First-principles data

CuInHfSe3 [P21/m]
functional: DFT-r2SCAN
electronic band gap at the r2SCAN level without SOC: 0.68 eV

Ba2Ca2BiPO [I4mm]
functional: DFT-r2SCAN
electronic band gap at the r2SCAN level without SOC: 0.63 eV

ZnS$_2$O$_6$·6H$_2$O [P$\bar{1}$, triclinic]
functional: DFT-r2SCAN
electronic band gap at the r2SCAN level without SOC: 5.92 eV

C10H15NO2S [P21]
functional: DFT-r2SCAN
electronic band gap at the r2SCAN level without SOC: 4.99 eV